Calculated properties

thermal ALD of Cu on Cu(111) from [CuCl]3, then CH3CH2I, then H2, doses: 10 Pa for 2 s then 100 Pa for 10 s then 100 Pa for 10 s, with 5 s purges by a mean-field microkinetic model on RPBE//rev-vdW-DF2 (worse than guessing on published processes) (remark: this model missed its lab check; growth may be false or begin too cold, as the functionals may put it too far downhill; etching; etching may be this functional's error) → net growth per cycle (GPC) of Cu at 400 °C -1.3 atoms/nm²